According to scalar-relativistic PBE0, an isolated pair of neutral Ti and Kr atoms (lowest electronic state found, relative to the separate atoms) (remark: not checked against measurements) has an E$_{int}$ at R = 2 Å of 3.024 eV, an E$_{int}$ at R = 2.2 Å of 1.413 eV, an E$_{int}$ at R = 2.4 Å of 0.665 eV, an E$_{int}$ at R = 2.6 Å of 0.339 eV, an E$_{int}$ at R = 2.8 Å of 0.201 eV and an E$_{int}$ at R = 3 Å of 0.141 eV.
According to scalar-relativistic ωB97M-V, an isolated pair of neutral He and O atoms (lowest electronic state found, relative to the separate atoms) (remark: not checked against measurements) has an E$_{int}$ at R = 0.05 Å of 3431.4 eV, an E$_{int}$ at R = 0.07 Å of 2214.7 eV, an E$_{int}$ at R = 0.1 Å of 1351.2 eV, an E$_{int}$ at R = 0.125 Å of 970.4 eV, an E$_{int}$ at R = 0.15 Å of 726.4 eV and an E$_{int}$ at R = 0.2 Å of 436.1 eV.
According to scalar-relativistic CCSD(T), the potassium–rhodium neutral-atom pair in isolation (lowest electronic state found, relative to the separate atoms) (remark: not checked against measurements; less sure, as one determinant describes the pair poorly) has an E$_{int}$ at R = 0.3 Å of 6007.9 eV and an E$_{int}$ at R = 2.2 Å of -0.261 eV.
According to scalar-relativistic r2SCAN, the manganese–gallium neutral-atom pair in isolation (lowest electronic state found, relative to the separate atoms) (remark: not checked against measurements) has an E$_{int}$ at R = 1.2 Å of 38.40 eV, an E$_{int}$ at R = 1.3 Å of 24.18 eV, an E$_{int}$ at R = 1.4 Å of 15.10 eV, an E$_{int}$ at R = 1.5 Å of 9.299 eV, an E$_{int}$ at R = 1.6 Å of 5.538 eV and an E$_{int}$ at R = 1.8 Å of 1.518 eV.
According to scalar-relativistic PBE0, an isolated pair of neutral Ti and Pd atoms (lowest electronic state found, relative to the separate atoms) (remark: not checked against measurements) has an E$_{int}$ at R = 0.25 Å of 10380.0 eV, an E$_{int}$ at R = 0.3 Å of 6834.4 eV, an E$_{int}$ at R = 0.35 Å of 4581.2 eV, an E$_{int}$ at R = 0.4 Å of 3202.1 eV, an E$_{int}$ at R = 0.45 Å of 2306.5 eV and an E$_{int}$ at R = 0.5 Å of 1702.1 eV.
According to scalar-relativistic Hartree-Fock, the potassium–bromine neutral-atom pair in isolation (lowest electronic state found, relative to the separate atoms) (remark: not checked against measurements) has an E$_{int}$ at R = 1.8 Å of 7.711 eV, an E$_{int}$ at R = 2 Å of 2.359 eV, an E$_{int}$ at R = 2.2 Å of -0.554 eV and an E$_{int}$ at R = 2.4 Å of -2.040 eV.
According to scalar-relativistic CCSD(T), the phosphorus–arsenic neutral-atom pair in isolation (lowest electronic state found, relative to the separate atoms) (remark: not checked against measurements) has an E$_{int}$ at R = 1.1 Å of 53.00 eV, an E$_{int}$ at R = 1.2 Å of 33.58 eV, an E$_{int}$ at R = 1.3 Å of 20.02 eV, an E$_{int}$ at R = 1.4 Å of 10.71 eV, an E$_{int}$ at R = 1.5 Å of 4.514 eV and an E$_{int}$ at R = 1.6 Å of 0.534 eV.
According to scalar-relativistic PBE0, the titanium–rhenium neutral-atom pair in isolation (lowest electronic state found, relative to the separate atoms) (remark: not checked against measurements) has an E$_{int}$ at R = 0.3 Å of 9242.9 eV, an E$_{int}$ at R = 0.35 Å of 6171.6 eV, an E$_{int}$ at R = 0.4 Å of 4216.0 eV, an E$_{int}$ at R = 0.45 Å of 2944.8 eV, an E$_{int}$ at R = 0.5 Å of 2110.1 eV and an E$_{int}$ at R = 0.6 Å of 1152.9 eV.
At the scalar-relativistic r2SCAN level, the fluorine–platinum neutral-atom pair in isolation (lowest electronic state found, relative to the separate atoms) (remark: not checked against measurements) shows an E$_{int}$ at R = 0.6 Å of 565.9 eV and an E$_{int}$ at R = 0.7 Å of 318.0 eV.
At the scalar-relativistic PBE0 level, the aluminum–zinc neutral-atom pair in isolation (lowest electronic state found, relative to the separate atoms) (remark: not checked against measurements) shows an E$_{int}$ at R = 0.2 Å of 7446.3 eV, an E$_{int}$ at R = 0.25 Å of 4713.7 eV, an E$_{int}$ at R = 0.3 Å of 3080.1 eV, an E$_{int}$ at R = 0.35 Å of 2087.8 eV, an E$_{int}$ at R = 0.4 Å of 1455.8 eV and an E$_{int}$ at R = 0.45 Å of 1043.2 eV.
At the scalar-relativistic PBE0 level, the vanadium–indium neutral-atom pair in isolation (lowest electronic state found, relative to the separate atoms) (remark: not checked against measurements) shows an E$_{int}$ at R = 0.25 Å of 11460.5 eV, an E$_{int}$ at R = 0.3 Å of 7396.0 eV, an E$_{int}$ at R = 0.35 Å of 4978.6 eV, an E$_{int}$ at R = 0.4 Å of 3481.7 eV, an E$_{int}$ at R = 0.45 Å of 2514.4 eV and an E$_{int}$ at R = 0.5 Å of 1867.2 eV.
At the scalar-relativistic MP2 level, an isolated pair of neutral Si and Re atoms (lowest electronic state found, relative to the separate atoms) (remark: not checked against measurements; lacks spin-orbit coupling, which matters here; less sure, as one determinant describes the pair poorly) shows an E$_{int}$ at R = 1.2 Å of 47.27 eV and an E$_{int}$ at R = 1.4 Å of 18.15 eV.
At the scalar-relativistic MP2 level, a pair of neutral Mn atoms in vacuum (lowest electronic state found, relative to the separate atoms) (remark: not checked against measurements; far from CCSD(T), as second order isn't enough) shows an E$_{int}$ at R = 1.6 Å of -8.684 eV.
At the scalar-relativistic Hartree-Fock level, the gallium–bismuth neutral-atom pair in isolation (lowest electronic state found, relative to the separate atoms) (remark: not checked against measurements) shows an E$_{int}$ at R = 0.8 Å of 575.7 eV, an E$_{int}$ at R = 0.9 Å of 354.3 eV and an E$_{int}$ at R = 1 Å of 219.4 eV.
At the scalar-relativistic CCSD(T) level, the carbon–cesium neutral-atom pair in isolation (lowest electronic state found, relative to the separate atoms) (remark: not checked against measurements) shows an E$_{int}$ at R = 1 Å of 70.64 eV, an E$_{int}$ at R = 1.1 Å of 45.40 eV, an E$_{int}$ at R = 1.2 Å of 28.89 eV, an E$_{int}$ at R = 1.3 Å of 18.29 eV, an E$_{int}$ at R = 1.4 Å of 11.54 eV and an E$_{int}$ at R = 1.5 Å of 7.246 eV.
At the scalar-relativistic MP2 level, the carbon–yttrium neutral-atom pair in isolation (lowest electronic state found, relative to the separate atoms) (remark: not checked against measurements) shows an E$_{int}$ at R = 0.9 Å of 64.61 eV, an E$_{int}$ at R = 1 Å of 37.78 eV, an E$_{int}$ at R = 1.1 Å of 21.97 eV, an E$_{int}$ at R = 1.2 Å of 11.52 eV, an E$_{int}$ at R = 1.3 Å of 5.479 eV and an E$_{int}$ at R = 1.4 Å of 1.727 eV.
According to scalar-relativistic ωB97M-V, the hydrogen–palladium neutral-atom pair in isolation (lowest electronic state found, relative to the separate atoms) (remark: not checked against measurements) has an E$_{int}$ at R = 1.2 Å of -0.692 eV and an E$_{int}$ at R = 1.3 Å of -1.608 eV.
At the scalar-relativistic Hartree-Fock level, the chlorine–rhodium neutral-atom pair in isolation (lowest electronic state found, relative to the separate atoms) (remark: not checked against measurements) shows an E$_{int}$ at R = 1.2 Å of 43.36 eV, an E$_{int}$ at R = 1.3 Å of 27.82 eV, an E$_{int}$ at R = 1.4 Å of 17.75 eV, an E$_{int}$ at R = 1.5 Å of 11.06 eV, an E$_{int}$ at R = 1.6 Å of 6.551 eV and an E$_{int}$ at R = 1.8 Å of 1.409 eV.
According to scalar-relativistic CCSD(T), an isolated pair of neutral Si and Tl atoms (lowest electronic state found, relative to the separate atoms) (remark: not checked against measurements; lacks spin-orbit coupling, which matters here) has an E$_{int}$ at R = 1.6 Å of 10.23 eV, an E$_{int}$ at R = 1.8 Å of 3.594 eV, an E$_{int}$ at R = 2 Å of 0.618 eV, an E$_{int}$ at R = 2.2 Å of -1.088 eV and an E$_{int}$ at R = 2.4 Å of -1.820 eV.
At the scalar-relativistic MP2 level, an isolated pair of neutral Nb and La atoms (lowest electronic state found, relative to the separate atoms) (remark: not checked against measurements) shows an E$_{int}$ at R = 0.8 Å of 635.2 eV, an E$_{int}$ at R = 0.9 Å of 402.4 eV, an E$_{int}$ at R = 1 Å of 261.6 eV, an E$_{int}$ at R = 1.1 Å of 168.7 eV, an E$_{int}$ at R = 1.2 Å of 110.2 eV and an E$_{int}$ at R = 1.3 Å of 70.97 eV.
According to scalar-relativistic LDA, a pair of neutral Co atoms in vacuum (lowest electronic state found, relative to the separate atoms) (remark: not checked against measurements) has an E$_{int}$ at R = 0.25 Å of 7803.5 eV, an E$_{int}$ at R = 0.3 Å of 5034.4 eV, an E$_{int}$ at R = 0.35 Å of 3426.6 eV, an E$_{int}$ at R = 0.4 Å of 2410.5 eV, an E$_{int}$ at R = 0.45 Å of 1650.0 eV and an E$_{int}$ at R = 0.5 Å of 1146.0 eV.
According to scalar-relativistic ωB97M-V, the argon–arsenic neutral-atom pair in isolation (lowest electronic state found, relative to the separate atoms) (remark: not checked against measurements) has an E$_{int}$ at R = 3 Å of 0.205 eV, an E$_{int}$ at R = 3.25 Å of 0.079 eV and an E$_{int}$ at R = 3.5 Å of 0.024 eV.
At the scalar-relativistic MP2 level, an isolated pair of neutral Li and Mg atoms (lowest electronic state found, relative to the separate atoms) (remark: not checked against measurements) shows an E$_{int}$ at R = 0.6 Å of 86.05 eV, an E$_{int}$ at R = 0.7 Å of 52.90 eV, an E$_{int}$ at R = 0.8 Å of 33.83 eV, an E$_{int}$ at R = 0.9 Å of 22.70 eV, an E$_{int}$ at R = 1 Å of 16.03 eV and an E$_{int}$ at R = 1.1 Å of 11.88 eV.
According to scalar-relativistic r2SCAN, an isolated pair of neutral Y and Au atoms (lowest electronic state found, relative to the separate atoms) (remark: not checked against measurements) has an E$_{int}$ at R = 0.8 Å of 672.3 eV, an E$_{int}$ at R = 0.9 Å of 406.9 eV, an E$_{int}$ at R = 1 Å of 250.1 eV, an E$_{int}$ at R = 1.1 Å of 156.4 eV, an E$_{int}$ at R = 1.2 Å of 99.03 eV and an E$_{int}$ at R = 1.3 Å of 63.09 eV.